{"formula": "dimerized Si(100) (2×1) with a monolayer of F, one on each dimer atom", "case": "C atom (in C3H9Si; bonded to 3 H and Si; one of 3 alike) of reacted SiHMe3 (split into C3H9FSi (with F from the slab, with no bond to the surface) and H (on Si)), at a coverage of 0.85/nm²", "xc": "r2SCAN on r2SCAN+rVV10 geometries", "remark": "other products may be lower", "ground-state partial charge on C from Bader analysis [e]": -0.73, "Bader atomic charge q(C) in the core-hole final state, hole charge counted [e]": -1.40, "Bader electrons gained by the adsorbate upon core-hole creation (overestimates the charge transfer)": 0.06, "range (max − min) of C 1s shifts over like atoms in the initial-state approximation [eV]": 0.17}
{"formula": "electron-attachment-induced fragmentation of vapor-phase SiCl₂(NCO) into SiCl(NCO)⁻ and neutral Cl", "xc": "B2GP-PLYP-D3(BJ)//ωB97X-D3(BJ)", "remark": "not checked against measurements", "reaction threshold energy from thermochemistry at 0 K [eV]": 1.68}